Computed values

[DFT-PBE] rhombohedral Al7Mo3Ti10 (R-3m, #166): net magnetization = 0.0 Bohr magnetons per atom